Computed values

* clean Si(001)-2×1, reaction PH3(g) → PH2* + H* (dissociative adsorption; PH2 goes to the Si atom and H to the Ge atom) at neighbouring atoms of two dimers in one row (bare Si and bare Ge), 2.36 nm² cell: HSE06-D3(BJ)//r²SCAN+rVV10 (remark: not checked against measurements) E_ads before reaction (negative = bound) -1.40 eV
* bare TiN(100), Si atom (bonded to N and 3 C) of intact adsorbed trimethyl(pyrrolidino)silane, coverage 0.86 per nm²: r²SCAN ΔSCF on r²SCAN+rVV10 geometries (remark: its lab check passed, but had no case like this; the hole is probably overscreened in this small cell) binding energy of the Si 2p3/2 photoemission line (zero at the Fermi level, calibrated using one measured line) 102.53 eV
* Si–N bond cleavage in the silicon nitride cluster model SiF3-NHSiH3 by HF with HCl in aqueous solution, associative mechanism, 3 additional explicit waters, preformed etchant complex at 1 mol/L: DLPNO-CCSD(T)/CBS//B3LYP-D4 plus ωB97M-V/SMD solvation (remark: this method missed its lab check; ωB97M-V's Si-N barriers are far below those from measured etch rates) activation free energy at 25 °C (largest rise from the reactants or any earlier minimum) 61.4 kJ/mol, log10 of the per-bond transition state theory rate in s⁻¹ at 25 °C with 1 M preformed etchant complex 2.0
* bixbyite In2O3, Bi-for-In substitution, 6-fold O-coordinated In site, mean distance 2.19 Å, total magnetic moment 0 μB for q = +2 and 1 μB for q = +1, metastable configuration for q = +2: DD-r²SCAN trap level E_t − E_v (2+/+) 2.16 eV, trap depth E_c − E_t (2+/+) 1.36 eV